[PBEsol] Si2V in No. 180, vanadium atoms randomly occupying silicon lattice sites, 9% of Si sites, equivalent to 5.8 per 100 total lattice sites: typical nearest-neighbour V–V separation = 2.56 angstrom, typical distance d(V–Si) to the closest Si atom = 2.48 angstrom, typical nearest-neighbour Si–Si separation = 2.48 angstrom